Calculated properties

compound  space group  case  functional  remark  result
Ti₃NbAl₁₂  Im-3m  -  N12-SX  -  density of states within about 0.4 eV of the Fermi level 0.460 states/eV per atom
Ba₂TeS₄  P2₁/m  Cl(S) defect (site 1 of 3), on 1 of 16 sublattice sites  LDA  doubtful: the moment doesn't fit the electron count, so bands are partly filled on this k-mesh  calculated widest gap near the Fermi level 1.113 eV; calculated gap between filled and empty levels 0.000 eV
La₅Ag₄Sn  P4/mmm  (110) surface plane, 10.5 Å thick layer  PBEsol  -  density of states within about 0.2 eV of the Fermi level 1.152 states/eV per atom
Tl₅Br₄I  C2/m  (100) surface plane, 20.3 Å thick layer  AM05  -  surface energy 0.16 J/m²